Calculated properties

At the r²SCAN level, monoclinic Au₇Pd₅ (space group C2/m) shows a density of states within about 0.4 eV of the Fermi energy of 0.581 states/eV per atom. At the optB88-vdW level, substitutional Al on the Ni site (next to 9 Ni and 3 Pd) in rhombohedral Ni₄PdPt₂ (space group R3m) (25% Al substitution) shows a density of states within about 0.4 eV of the Fermi energy of 1.262 states/eV per atom, a spin polarization near the Fermi level of -32.36 %, a total magnetic moment per cell of 1.842 Bohr magnetons and a maximum local spin moment of 0.658 Bohr magnetons. At the r²SCAN level, Ru substituting for Cu in triclinic CuWO4 (space group P-1) (1 in 4) (remark: not the ground state) shows a density of states within about 0.4 eV of the Fermi energy of 0.316 states/eV per atom, a spin polarization near the Fermi level of -96.04 %, a total magnetic moment per cell of 3 Bohr magnetons and a maximum local spin moment of 1.004 Bohr magnetons. At the r2SCAN+SOC level, rhombohedral C₄MoNbTi₆ (space group R3m) shows a density of states within about 0.4 eV of the Fermi energy of 0.684 states/eV per atom. According to HSE06, cubic AsNiZn (space group F-43m) has a density of states within about 0.4 eV of the Fermi energy of 0.338 states/eV per atom. At the optB88-vdW level, orthorhombic Ge₂IrNi₃ (space group Pmc2₁) shows a density of states within about 0.4 eV of the Fermi energy of 0.406 states/eV per atom. According to r²SCAN, cubic Ba₂FeO₆Zr (space group Fm-3m) has a density of states within about 0.4 eV of the Fermi energy of 0.176 states/eV per atom, a spin polarization near the Fermi level of 82.23 % and a maximum local spin moment of 3.417 Bohr magnetons. At the GGA-PBEsol level, a neutral Ba vacancy in rhombohedral BaLaTe₂ (space group R3m) (28-atom supercell) shows a density of states within about 0.4 eV of the Fermi energy of 0.512 states/eV per atom. At the r²SCAN level, substitutional O on the C site (next to 6 Ta) in tetragonal C₅Ta₄V (space group I4/mmm) (on 1 of 25 sublattice sites) (remark: doubtful: the cells may differ in a second way, such as a distortion that only some of them made, so their differences needn't come from the stated change) shows a density of states within about 0.4 eV of the Fermi energy of 0.382 states/eV per atom. At the GGA-PBEsol level, substitutional Rb on the Ba site in hexagonal AuBaGe (space group P6₃/mmc) (12.5% Rb substitution) shows a density of states within about 0.4 eV of the Fermi energy of 0.688 states/eV per atom. According to AM05, neutral interstitial C in hexagonal CNi₃ (space group P6₃22) (24-atom supercell) has a density of states within about 0.4 eV of the Fermi energy of 0.539 states/eV per atom. At the r²SCAN level, substitutional As on the Sb site (site 1 of 2) in tetragonal Sb₅Sc₈Sn (space group I-4) (on 1 of 10 sublattice sites) shows a density of states within about 0.4 eV of the Fermi energy of 0.910 states/eV per atom. At the optB86b-vdW level, hexagonal CuMg₃Y₂ (space group P6₃/mmc) shows a density of states within about 0.4 eV of the Fermi energy of 1.049 states/eV per atom. At the r²SCAN level, a neutral La vacancy (next to 3 Ge and 3 Te) in triclinic ordered La₃GeTe₁.₅S₀.₅ (space group P-1) (36-atom supercell) shows a density of states within about 0.4 eV of the Fermi energy of 0.323 states/eV per atom. According to AM05, substitutional Ge on the Sb site in trigonal Cu₂Sb₂SnSr (space group P-3m1) (on 1 of 8 sublattice sites) has a density of states within about 0.4 eV of the Fermi energy of 0.255 states/eV per atom. At the GGA-PBEsol level, monoclinic ordered Sc₂P₀.₅As₀.₅Bi (space group P2/m) shows a density of states within about 0.4 eV of the Fermi energy of 0.398 states/eV per atom.